DFT results

According to r2SCAN, VPtPdCu (space group F-43m) has a calculated bandgap energy of 0.00 eV.